First-principles data

* interstitial O in amorphous In-Ga-Zn oxide (In:Ga:Zn = 2:1:2), at a site where it rests at charge 0 as a peroxide ion, with O bonded to Zn at 1.95 Å, In at 2.14 Å, and O bonded to In at 2.17 Å, In at 2.34 Å: r²SCAN (remark: a learned potential made the glass; not checked against measurements, and a related check on crystals missed; a single hole may be bound too weakly; one site in one model) transition level ε(0/-) measured down from the CBM 0.18 eV, transition level ε(-/2-) measured down from the CBM 0.73 eV, transition level ε(0/-) measured from the VBM 1.12 eV, transition level ε(-/2-) measured from the VBM 0.57 eV
* TiO2 (amorphous), one Ne atom, min.-energy site, 1 cell, d(center–nearest atom) = 2.33 Å in pristine glass, min. contact d(Ne···O) = 2.44 Å: r2SCAN on r2SCAN+rVV10 geometries (remark: not checked against measurements; a learned potential made the glass) ΔE_sol (free gas → dissolved state, negative if exothermic) 0.33 eV
* AgZr5Sb3 (P6_3/mcm, hexagonal), r2SCAN lattice parameters and atomic positions: HSE06 + Boltzmann transport with a constant relaxation time (remark: the same calculation in r2SCAN missed its lab check on Hall coefficients for a constant mean free path; so anisotropic that a polycrystal's value can lie far from the mean) initial slope dρ_H/dB of the ordinary Hall resistivity for B ∥ a at 295 K (negative if electron-like) -0.475 ×10⁻¹⁰ m³/C, low-field ordinary Hall coefficient RH at 295 K for B ∥ c -29.9 ×10⁻¹⁰ m³/C, direction-averaged initial slope dρ_H/dB of the ordinary Hall resistivity at 295 K (negative if electron-like) -10.3 ×10⁻¹⁰ m³/C
* a Ge dangling bond (backed by two Ge and one O) near the interface of GeO2 on Ge(001), 0.9 Å into the Ge from interface 1, total charge 0, reaction: Ge-H + H2O → Ge-OH + H2: r²SCAN (remark: one path at one site in one model; an end point may not be fully relaxed; the products have a lower arrangement; not checked against measurements) EFS relative to isolated neutral passivated site + H2O(g) 0.62 eV
* SnO2 (P42/mnm) with Sb on 2.08% of the Sn sites (5.7×10²⁰ cm⁻³), periodic array of neutral dopants, at the undoped r2SCAN lattice, no spin-orbit coupling: TASK on r2SCAN geometries (remark: not checked against measurements) Fermi level relative to the conduction band minimum 0.809 eV
* Rh3Nb (P6_3/mmc, hexagonal): r²SCAN (remark: not checked against measurements) percentage Nb s character of the projected density of states at the Fermi level 2 %, PDOS_Nb-p(EF)/ΣPDOS(EF) 1 %, Nb d contribution to the projected density of states at the Fermi level 13 %, percentage Rh s character of the projected density of states at the Fermi level 5 %, PDOS_Rh-p(EF)/ΣPDOS(EF) 4 %, Rh d contribution to the projected density of states at the Fermi level 75 %
* O3 adsorbed on a bare InP(110) slab, coverage 0.68 per nm², reacted: split into 3 × O (on In and P), 2 O-O bonds opened: RPBE-D3//r2SCAN+rVV10 (remark: the same calculation in r2SCAN+rVV10 missed its lab check; other products may be lower) reactive adsorption energy E_ads vs. gas-phase adsorbate (more negative = stronger binding) -8.37 eV
* F-covered Cu(100) (8.9 F atoms per nm² on the terrace), etch step *CuF + *F → CuF2(g) (the Cu is an adatom, and takes F from the terrace), in-plane supercell area: 1.01 nm2: RPBE//r2SCAN+rVV10 (remark: not checked against measurements; the open-shell product is less sure) ΔE_rxn including desorption of the products 0.72 eV, ΔE_des of the gaseous product 1.52 eV
* amorphous HfO2 surface with an OH density of 6.7 nm⁻², reaction [C6H6N]* + MoCl5 → Cl* + [C6H6N]MoCl4 at a full inhibitor layer of aniline (bound by aniline + OH* → C6H6N* + H2O; 4.2 per nm²), less one molecule per cell,, 10 Pa gas pressure, 1.19 nm² cell: transition-state theory on HSE06-D3(BJ)//r2SCAN+rVV10 (remark: not checked against measurements; in the adsorbed product the ligand only bridges to the surface; one patch of a glass that a learned potential made; with estimated vibrations) log10(net TOF / s⁻¹) at 250 °C, without competing reactions 4.1, log10(net TOF / s⁻¹) at 400 °C, without competing reactions 4.1, log10(net TOF / s⁻¹) at 550 °C, without competing reactions 4.0
* amorphous InGaZnO_x (In/Ga/Zn molar ratio 1/2/1), In atom (neighbours O at 2.07, 2.22, 2.25, 2.26 and 2.31 Å; H at 1.88 Å; nearest metal Ga at 2.97 Å; 1.88 Å from the defect) at an O vacancy holding one H (charge -1; as H on metal; the missing O was bonded to 2 In and 1 Ga; nearest metals Ga at 1.6 Å, In at 1.9 Å, In at 2.3 Å, In at 3.2 Å and Zn at 3.3 Å): r²SCAN (remark: not checked against measurements; a learned potential made the glass; metals trap two of the electrons, and in HSE06 such forms are almost never as stable as charge +1; without the cell's charged background, about 0.2 eV higher per unit of positive charge; with the core hole its sign may differ) In 1s binding energy shift in the initial-state approximation, relative to the In mean in the pristine film 0.27 eV, initial-state ΔBE(In 1s) vs. the same atom without the defect -0.08 eV
* H interstitial near the amorphous HfO2/amorphous SiO2 interface, 5.5 Å from interface 2 in a-HfO2, bonded to 1 O for q = +2 and to 3 Hf for q = -1: HSE (remark: one site in one model; a metastable level; the H stays a proton, with its electrons on the stack's own atoms; this method missed its lab check; includes rebonding) charge transition level above the a-HfO2 VBM for -1 → 0, at the fixed geometry of the initial charge state 0.10 eV, Franck-Condon relaxation energy in charge state 0 after the vertical transition from -1 2.62 eV, ΔQ (0/-1) 15.8 amu^½ Å
* low-density a-InGaZnO4 model with ρ = 5.24 g·cm⁻³, In atom (bonded to 5 O at 2.04 to 2.38 Å), melt-quench model no. 8, without defects: r2SCAN with semicore states (remark: such values missed their lab check, which had only other elements; a learned potential made the glass) ¹¹⁵In nuclear quadrupole coupling constant (C_Q) -174 MHz
* SiO2 on Si(001) (model 2), Si atom (bonded to 1 H at 1.48 Å, 1 O at 1.62 Å and 2 Si at 2.30 to 2.31 Å; bonded to the added H; 2.3 Å into the Si from the interface) at a regular Si-Si bond with added H (charge 0; spin moment 1 μB; 1.8 Å into the Si from the interface) in a stack: PBEsol ΔSCF on HSE06 geometries (remark: atoms' shifts narrowly missed their lab check; one small model of the interface; atoms move off their sites; the passivant doesn't stay bonded at the defect; the named bond stays whole, and another breaks; the frozen core made Si's shifts 12% too large in test molecules) Si 2p core-level shift in the initial-state approximation, relative to the average for atoms inside the silicon in the absence of the defect 0.04 eV, ΔBE(Si 2p), final-state term, w.r.t. mean line inside defect-free Si 0.52 eV
* 3C-GaP, Ga-site vacancy, charge -2, spin 1/2, about C3v symmetry, nucleus: P with 3 Ga at 2.32 to 2.34 Å, 3.64 Å from the atom with the most spin, mean of 3 alike: r2SCAN on HSE06 geometries (remark: the isotropic part lacks core polarization) isotropic hfcc a(³¹P) 76.1 MHz, b(³¹P) (A∥ = a + 2b) 11.7 MHz
* GaEt3 adsorbed on bare CoSi2(111), ending in a Si-Co-Si trilayer, coverage 0.91 per nm², reacted: split into GaC4H10 (on Co and Si) and C2H5 (on Si), 1 Ga-C bond opened: vdW-DF2 (remark: not checked against measurements; other products may be lower) reactive adsorption energy E_ads vs. gas-phase adsorbate (more negative = stronger binding) -1.70 eV
* F atom loss from gaseous IrF2(OH) to form IrF(OH): CCSD(T)//ωB97X-D3(BJ) (remark: not checked against measurements) dissociation energy at 0 K 3.38 eV